Formula & Space group & System & Theory & Remark & Result \\
\hline
Sb₃AsS₂Se₄ & Cm, #8 & - & rVV10 & without LO-TO splitting & highest zone-center phonon 216 cm-1 \\
ordered Mg₀.₂₅Zn₀.₇₅Te & Pmm2, #25 & - & r2SCAN meta-GGA & - & formation energy -0.68 eV/atom \\
La₂SnSe & P4/mmm, #123 & - & r2SCAN meta-GGA & - & density of states within about 0.2 eV of the Fermi level 0.223 states/eV per atom; mean Fermi velocity 5.044 10⁵ m/s \\
wurtzite LaN & - & - & evGW@r²SCAN & - & calculated band gap 2.55 eV \\
Pb4SnTe5 & C2/m & - & DFT (PBEsol) & - & volume 33.0 Å³/atom \\
MgPb₃Sn₂S₆ & P3m1, #156 & on the lattice of MgPb3Sn2Se6 & HSE06 hybrid DFT & - & calculated smallest direct gap 1.474 eV \\
KYSSe & R3m, #160 & - & WC & - & formation energy -1.87 eV/atom \\
Y₆PdPtAg₄ & I4/mmm, #139 & - & MACE-MPA-0 (machine-learned potential) & - & shear modulus (Hill average) 30.12 GPa; Young's modulus (Hill average) 79.03 GPa; highest zone-centre vibration of the computed cell 139.3 cm⁻¹; energy of mixing from Y3PdAg2 and Y3PtAg2 in the P4/mmm structure -2.247 meV/atom; Poisson's ratio (Hill average) 0.312; longitudinal speed of sound in a polycrystal 3.836 km/s \\